{"formula": "ScHfNi4Si2", "sg": "#38", "xc": "hybrid DFT (HSE06)", "ΔEf [eV per atom]": -0.75}